Simulation summary

Pb<sub>2</sub>Cd<sub>3</sub>Se<sub>4</sub>O<sub>12</sub>I<sub>2</sub> (P2/c) was studied in r²SCAN, where its electrons per atom (filled shells, Pb 6s) equals 1.9, its band centre from the valence band top (filled shells, Pb 6s) equals -6.00 eV, its electrons per atom (filled shells, Pb 6p) equals 1.1, its band centre from the valence band top (filled shells, Pb 6p) equals -3.21 eV, its electrons per atom (filled shells, Cd 4d) equals 9.9 and its band centre from the valence band top (filled shells, Cd 4d) equals -6.83 eV. CdGdRbS<sub>3</sub> (Cmcm) was studied in r2SCAN+rVV10, where its electrons per atom (filled shells, Rb 4p) equals 6.0, its band centre from the valence band top (filled shells, Rb 4p) equals -10.07 eV, its electrons per atom (filled shells, Gd 5d) equals 1.9, its electrons per atom (filled shells, Gd 4f) equals 7.1, its band centre from the valence band top (filled shells, Gd 4f) equals -3.98 eV and its electrons per atom (filled shells, Cd 4d) equals 10. IrNi<sub>3</sub>Ca<sub>2</sub>As<sub>4</sub> (P-4m2) was studied in r²SCAN, where its electrons per atom (filled shells, As 4p) equals 3.9 and its band centre from the Fermi level (filled shells, As 4p) equals -4.36 eV. MgBaS<sub>2</sub> (Pnma) was studied in r2SCAN+rVV10, where its electrons per atom (filled shells, Ba 5p) equals 6.0, its band centre from the valence band top (filled shells, Ba 5p) equals -11.73 eV, its electrons per atom (filled shells, S 3p) equals 5.5 and its band centre from the valence band top (filled shells, S 3p) equals -1.38 eV. SnFe<sub>7</sub>N<sub>2</sub> (P4/mmm) was studied in r²SCAN, where its electrons per atom (filled shells, N 2p) equals 4.4 and its band centre from the Fermi level (filled shells, N 2p) equals -6.68 eV. Within r²SCAN, Pd<sub>2</sub>SrGe<sub>2</sub> (I4/mmm) is found to have an electrons per atom (filled shells, Pd 4d) of 9.3, a band centre from the Fermi level (filled shells, Pd 4d) of -3.46 eV, an electrons per atom (filled shells, Ge 4s) of 1.5, a band centre from the Fermi level (filled shells, Ge 4s) of -8.79 eV, an electrons per atom (filled shells, Ge 4p) of 3.0 and a band centre from the Fermi level (filled shells, Ge 4p) of -3.07 eV. Within r2SCAN+rVV10, C<sub>11</sub>H<sub>9</sub>Cl<sub>2</sub>NO<sub>5</sub> (P-1) is found to have an electrons per atom (filled shells, N 2p) of 3.2, a band centre from the valence band top (filled shells, N 2p) of -7.01 eV, an electrons per atom (filled shells, Cl 3p) of 5.1 and a band centre from the valence band top (filled shells, Cl 3p) of -3.62 eV. PdKRbS<sub>2</sub> (Imm2) was studied in r2SCAN+rVV10, where its electrons per atom (filled shells, Rb 4p) equals 6.0, its band centre from the valence band top (filled shells, Rb 4p) equals -10.88 eV, its electrons per atom (filled shells, K 3p) equals 6.0, its band centre from the valence band top (filled shells, K 3p) equals -13.98 eV, its electrons per atom (filled shells, Pd 4d) equals 8.9 and its band centre from the valence band top (filled shells, Pd 4d) equals -2.40 eV. BiPd<sub>14</sub>Mn (P4/mmm) was studied in r²SCAN, where its electrons per atom (filled shells, Bi 6p) equals 2.9 and its band centre from the Fermi level (filled shells, Bi 6p) equals -4.75 eV. La<sub>3</sub>AsO<sub>6</sub> (Cmc2<sub>1</sub>) was studied in r²SCAN, where its electrons per atom (filled shells, La 5d) equals 1.1, its band centre from the valence band top (filled shells, La 5d) equals -2.61 eV, its electrons per atom (filled shells, La 4f) equals 0.2, its band centre from the valence band top (filled shells, La 4f) equals -1.74 eV, its electrons per atom (filled shells, As 4s) equals 1.3 and its band centre from the valence band top (filled shells, As 4s) equals -7.17 eV. TlNp6O18 (P1) was studied in r2SCAN+U, where its electrons per atom (filled shells, Tl 6s) equals 1.9, its band centre from the valence band top (filled shells, Tl 6s) equals -3.16 eV, its electrons per atom (filled shells, Tl 6p) equals 0.3, its band centre from the valence band top (filled shells, Tl 6p) equals -2.74 eV, its electrons per atom (filled shells, Np 6d) equals 1.5 and its band centre from the valence band top (filled shells, Np 6d) equals -3.75 eV. Within r²SCAN, Bi<sub>2</sub>Ni<sub>2</sub>TiMg (I-42d) is found to have an electrons per atom (filled shells, Ti 3d) of 2.9, a band centre from the valence band top (filled shells, Ti 3d) of -1.96 eV, an electrons per atom (filled shells, Ni 3d) of 9.0, a band centre from the valence band top (filled shells, Ni 3d) of -2.27 eV, an electrons per atom (filled shells, Bi 6s) of 1.7 and a band centre from the valence band top (filled shells, Bi 6s) of -11.81 eV.